Y2S2Se (space group Immm) by GLLB-SC (remark: doubtful) → mh* (harmonic average over directions) 0.523 mₑ
LaInZnSe3 (space group P21/m) by AM05 → mh* (harmonic average over directions) 0.441 mₑ
Pb5STe4 (space group C2/m) by LDA (remark: doubtful) → mh* (harmonic average over directions) 0.126 mₑ
CdZn4SeTe4 (space group Imm2) by r²SCAN+D3(BJ) → mh* (harmonic average over directions) 0.258 mₑ